Calculated properties

Calculations on rhombohedral MgIn₄Sb₄S (R3m, no. 160) with PET-OMat-S (machine-learned potential) yield a C44 of 13.48 GPa, a νH of 0.314, a longitudinal sound velocity vl (polycrystalline) of 3.482 km/s, a polycrystalline shear wave velocity of 1.814 km/s and a θD^el of 186.3 K.
With HSE06, we obtain for Li2MgSiS4 (I-4) (-1% biaxial strain in the (001) plane) a me* of 0.48 mₑ.
Calculations on cubic palladium silver boride Pd₆Ag₂B (Fm3̄m, no. 225) with r2SCAN yield an enthalpy of formation of -0.19 eV per atom.
With LDA, we obtain for monoclinic rubidium potassium copper antimonide Rb₃KCu₂Sb₂ (Pm, no. 6) a theoretical min. direct gap of 1.019 eV.
Calculations on monoclinic Ca₂LuSbO₆ (C2/m, no. 12) with HSE06 yield a theoretical min. direct gap of 5.598 eV and a 50th-percentile optical transition energy of 10.79 eV.
With MGGAC, we obtain for trigonal ZrSeTe (P3m1, no. 156) (+2.4% biaxial (0001) strain at constant perpendicular cell length) an average DOS within approximately ±0.2 eV of the Fermi level of 0.119 states/eV per atom.
With PET-OMat-S (machine-learned potential), we obtain for Li2MnAlO4 (Pmn21) a bulk modulus K of 81 GPa.
Calculations on tetragonal In₂GaBN₄ (I4̄2m, no. 121) with r2SCAN+SOC yield an atomic volume of 11.5 Å3/atom.
Calculations on V2MnPd9 (P4/mmm) with PET-OMat-S (machine-learned potential) yield an enthalpy of formation of -0.26 eV per atom.
With HISS, we obtain for RhCo3Ni2Ga6 (I4/mmm) (on the lattice of RhCo3Ni2Al6) (remark: doubtful) a net magnetization of 0.38 μ_B/atom.
With mBEEF, we obtain for Mg2TaN3 (C2/c) (+0.75% uniaxial strain along [010]) an atomic volume of 12.1 Å3/atom.
Calculations on rhombohedral sodium uranium sulfide NaUS₄ (R3̄m, no. 166) with PBEsol yield an atomic volume of 21.9 Å3/atom.